crystal; symmetry; functional; remark; mixing energy relative to Ta2Ni and Nb2Ni in the I4/mcm structure [meV atom⁻¹]
Ta3NbNi2; Fmm2; DFT-LDA; doubtful: it includes the strain energy of another functional's geometry; 0.522